Computed values

At the B2GP-PLYP-D3(BJ)//ωB97X-D3(BJ) level, the gas-phase dissociative electron attachment e⁻ + SF2 → SF⁻ + F (remark: not checked against measurements) shows a thermochemical onset at 0 K of 1.54 eV.